ordered Ge0.2Sn0.8C in R3m; rev-vdW-DF2; D_calc 5.926 g/cm^3; average nearest-neighbor distance ⟨d_NN⟩ 1.910 Å; length of lattice vector a 3.368 Å; unit-cell edge length c 52.00 Å; avg. 1NN shell distance (Sn site) 2.249 Å